Compound, System, Functional, Remark, Result
"GaN(101̄0) with one OH on each top Ga and one H on each top N, after adsorption of 2.0 HCl per nm²", surface unit cell of 0.99 nm², r²SCAN+rVV10, from a provisional projection, mean H-O ICOHP for added hydrogen bonded to 1 O -9.27 eV; mean H-O bond order (ICOBI) for added H bonded to 1 O 0.76
"initially bare anatase TiO2(001), after adsorbing 5.5 HBr per nm²", 1.28 nm² cell, r²SCAN+rVV10, "a rebuilt layer, which a real surface needn't reach; from a provisional projection; the starting surface has a lower form", mean H-O ICOHP for added hydrogen bonded to 1 O -8.85 eV; mean H-O bond order (ICOBI) for added H bonded to 1 O 0.71
"initially bare amorphous HfO2, after adsorbing 5.0 HBr per nm²", 1.20 nm² cell, r²SCAN+rVV10, "a rebuilt layer, which a real surface needn't reach; from a provisional projection; one patch of a glass that a learned potential made", mean H-O ICOHP for added hydrogen bonded to 1 O -9.05 eV